compound; symmetry; method; cell volume per atom [Å^3/atom]
RbSn12Te12I; R-3, no. 148; r2SCAN+rVV10; 33
RbY3Te8; P21/c; r2SCAN+rVV10; 33
SrLu2Ga2OS6; P312; r2SCAN+rVV10; 24
Zr5AgIn2; Cmmm, no. 65; r²SCAN; 22